1. Ir₄Bi₃AsS₄ [R3, rhombohedral]: DFT (PBEsol) compression modulus 152 GPa